Calculated properties

Compound & Symmetry & Case & Functional & Remark & Formation energy [eV] \\
\hline
Cd4AsSe2I & I-42m & neutral Cd vacancy, 32-atom cell, from the pure elements & r2SCAN+D3(BJ)-ATM & doubtful: it includes the strain energy of another functional's geometry & 3.1 \\
GaNiY & Pnma & neutral nickel on the yttrium site, 24-atom cell, from the pure elements & GGA-PBEsol & - & 2.4 \\
Al₆RhBa & P4/mmm & neutral barium vacancy, 32-atom cell, from the pure elements & HSE & doubtful: it includes the strain energy of another functional's geometry & 3.3 \\
ReLi₂O₃ & R3̄c & neutral native lithium interstitial, 48-atom cell, from the pure elements & GGA-PBEsol & doubtful & 0.7 \\
Ti12InSn3 & Pmmm & neutral Ti vacancy (site 1 of 5), 32-atom cell, from the pure elements & r²SCAN & - & 1.7 \\
CaTiNbIr2 & I-4m2 & neutral Nb vacancy, 25-atom cell, from the pure elements & r²SCAN & - & 3.1 \\
Ge₂Bi₂STe₄ & R3m & neutral sulfur on the tellurium site (next to 3 Bi), 36-atom cell, from the pure elements & mBEEF & doubtful: it includes the strain energy of another functional's geometry & -0.1 \\
Sc₅S₇ & C2/m & neutral sulfur vacancy (site 2 of 4), 36-atom cell, Sc-rich & GGA-PBEsol & - & 0.4 \\